Simulation summary

| crystal | symmetry | theory | result |
|---|---|---|---|
| cubic LaYAg$_2$ | Fm$\bar{3}$m, No. 225 | r²SCAN+SOC | density of states within about 0.2 eV of the Fermi energy 0.684 states/eV per atom; mean magnitude of the group velocity on the Fermi surface 4.018 10⁵ m/s |
| trigonal CaCu$_2$AgZn$_2$ | P$\bar{3}$m1, No. 164 | hybrid DFT (HSE06) | density of states within about 0.2 eV of the Fermi energy 0.296 states/eV per atom; modulus of rigidity (Hill average) 31.49 GPa; isotropic Young's modulus in the Voigt–Reuss–Hill (VRH) scheme 80.30 GPa; C$_{11}$ 130.9 GPa; C$_{12}$ 49.66 GPa; C$_{13}$ 34.90 GPa |
| RhPt2Mg3 | P4/mmm | hybrid DFT (HSE06) | density of states within about 0.2 eV of the Fermi energy 0.173 states/eV per atom |
| Mn2AlSi | I4mm | hybrid DFT (HSE06) | density of states within about 0.2 eV of the Fermi energy 0.273 states/eV per atom; mean magnitude of the group velocity on the Fermi surface 3.373 10⁵ m/s; modulus of rigidity (Hill average) 121.5 GPa; isotropic Young's modulus in the Voigt–Reuss–Hill (VRH) scheme 300.4 GPa; C$_{11}$ 386.9 GPa; C$_{12}$ 32.41 GPa |